Computed values

[transition-state theory with Eckart tunneling on r²SCAN-D4//ωB97X-D3(BJ)] the gas-phase oxidative addition Co(CH2CHCH2)(CO)2 + H2O → CoH(CH2CHCH2)(OH)(CO)2 (remark: the same calculation in ωB97M-V missed its lab check on rates; may be far slower at low pressure): log10(k_∞/cm³ molecule⁻¹ s⁻¹) at 100 °C = -31.2, log10(k_∞/cm³ molecule⁻¹ s⁻¹) at 200 °C = -27.5, log10(k_∞/cm³ molecule⁻¹ s⁻¹) at 300 °C = -25.0, log10(k_∞/cm³ molecule⁻¹ s⁻¹) at 400 °C = -23.2
[transition-state theory with Eckart tunneling on CCSD(T)//ωB97X-D3(BJ)] gas-phase formation of MoHF5 and SiH3SiH2F from MoF6 and Si2H6 via ligand exchange (remark: not checked against measurements; its basis overbinds saddles with such heavy atoms, so the barrier is probably too low): log10(k_∞/cm³ molecule⁻¹ s⁻¹) at 100 °C = -26.7, log10(k_∞/cm³ molecule⁻¹ s⁻¹) at 200 °C = -24.0, log10(k_∞/cm³ molecule⁻¹ s⁻¹) at 300 °C = -22.2, log10(k_∞/cm³ molecule⁻¹ s⁻¹) at 400 °C = -21.0
[transition-state theory with Eckart tunneling on r²SCAN-D4//ωB97X-D3(BJ)] gas-phase protolysis Rh(acac)(cod) + N2H4 → Rh(NH2NH)(cod) + Hacac, Hacac: acetylacetone (enol), acac: acetylacetonate, cod: 1,5-cyclooctadiene (remark: the same calculation in ωB97M-V missed its lab check on rates): log10(k_∞/cm³ molecule⁻¹ s⁻¹) at 100 °C = -22.8, log10(k_∞/cm³ molecule⁻¹ s⁻¹) at 200 °C = -21.1, log10(k_∞/cm³ molecule⁻¹ s⁻¹) at 300 °C = -19.9, log10(k_∞/cm³ molecule⁻¹ s⁻¹) at 400 °C = -19.1
[transition-state theory with Eckart tunneling on PBE0-D3(BJ)//ωB97X-D3(BJ)] gas-phase reaction Hf(CH3)2Cp2 + Si(OH)(CH3)(OSiH3)2 → Hf(OSi(CH3)(OSiH3)2)(CH3)Cp2 + CH4, second reactant: a molecular model of a silanol beside a methyl; surface modeled: a low-k organosilicate (remark: not checked against measurements; overstated, as the saddle lies below the reactants): log10(k_∞/cm³ molecule⁻¹ s⁻¹) at 100 °C = -18.5, log10(k_∞/cm³ molecule⁻¹ s⁻¹) at 200 °C = -18.5, log10(k_∞/cm³ molecule⁻¹ s⁻¹) at 300 °C = -18.5, log10(k_∞/cm³ molecule⁻¹ s⁻¹) at 400 °C = -18.4
[transition-state theory with Eckart tunneling on ωB97M-V//ωB97X-D3(BJ)] gas-phase abstraction reaction of MoO2F2 with SiH3 to give MoO2F and SiH3F (remark: not checked against measurements; a far lower saddle may exist; overstated, as the saddle lies below the reactants): log10(k_∞/cm³ molecule⁻¹ s⁻¹) at 100 °C = -12.4, log10(k_∞/cm³ molecule⁻¹ s⁻¹) at 200 °C = -12.6, log10(k_∞/cm³ molecule⁻¹ s⁻¹) at 300 °C = -12.8, log10(k_∞/cm³ molecule⁻¹ s⁻¹) at 400 °C = -12.8
[transition-state theory with Eckart tunneling on CCSD(T)//ωB97X-D3(BJ)] gas-phase formation of InHCl2 and SiH3SiH2Cl from InCl3 and Si2H6 via ligand exchange (remark: not checked against measurements; its basis overbinds saddles with such heavy atoms, so the barrier is probably too low): log10(k_∞/cm³ molecule⁻¹ s⁻¹) at 100 °C = -24.0, log10(k_∞/cm³ molecule⁻¹ s⁻¹) at 200 °C = -21.9, log10(k_∞/cm³ molecule⁻¹ s⁻¹) at 300 °C = -20.5, log10(k_∞/cm³ molecule⁻¹ s⁻¹) at 400 °C = -19.5
[transition-state theory with Eckart tunneling on CCSD(T)//ωB97X-D3(BJ)] the gas-phase silylation SiCl(CH3)3 + SiH4 → CH3SiCl(CH3)SiH3 + CH4 (remark: not checked against measurements): log10(k_∞/cm³ molecule⁻¹ s⁻¹) at 100 °C = -57.7, log10(k_∞/cm³ molecule⁻¹ s⁻¹) at 200 °C = -48.5, log10(k_∞/cm³ molecule⁻¹ s⁻¹) at 300 °C = -42.3, log10(k_∞/cm³ molecule⁻¹ s⁻¹) at 400 °C = -38.0
[transition-state theory with Eckart tunneling on r²SCAN-D4//ωB97X-D3(BJ)] gas-phase reaction Si(CH3)2(N(CH3)2)2 + cyclo[OSiH2OSiH2] → Si(CH3)2(N(CH3)2)(OSiH2OSiH2N(CH3)2), second reactant: a molecular model of a siloxane ring of two Si; surface modeled: silica (remark: not checked against measurements; overstated, as the saddle lies below the reactants): log10(k_∞/cm³ molecule⁻¹ s⁻¹) at 100 °C = -18.5, log10(k_∞/cm³ molecule⁻¹ s⁻¹) at 200 °C = -18.1, log10(k_∞/cm³ molecule⁻¹ s⁻¹) at 300 °C = -17.7, log10(k_∞/cm³ molecule⁻¹ s⁻¹) at 400 °C = -17.4